First-principles data

At the PET-MAD-S 1.6 (machine-learned potential) level, AlGaIn4Sb6 [Cm, #8] shows an enthalpy of formation of -0.23 eV/atom.
According to GGA-PBEsol, 21R-silicon carbide [R3m, #160] (-1% uniaxial deformation along [1-100]) has an average transverse strain of 0.157 %.
According to r²SCAN, B4NiPd7 [Cm, #8] (-0.8% uniaxial deformation along [001]) has a largest Ni–ligand distance in the first coordination shell of 2.004 angstrom and an average transverse strain of 0.282 %.
According to HISS+SOC, C13H9BrN2O2Te [P2_1/c, #14] has a computed electronic band gap of 2.32 eV.
According to GGA-PBEsol, AlNi2PtSc4 [R-3m, #166] (ε_biax = -1% in the (0001) plane) has an average DOS within approximately ±0.2 eV of the Fermi level of 0.697 states/eV per atom, a strain energy per atom of 2.057 meV atom⁻¹ and a mean in-plane stress σ_∥ (positive = tensile) of -1.969 GPa.
According to HSE, AgAl2LiSe8Sn2 [Imm2, #44] (+1.5% [001] uniaxial strain, lateral dimensions fixed) has a computed minimum direct band gap of 0.867 eV and a median optical transition energy of 5.280 eV.
At the r2SCAN+D3(BJ) level, C6H7N3O3 [P2_1/c, #14] (ε_biax = +1.6% in the (001) plane) (remark: doubtful) shows an electron effective mass m* of 5.20 m₀.
At the OFR2 level, AsGa7P3Sb3 [Imm2, #44] shows a computed electronic band gap of 0.00 eV.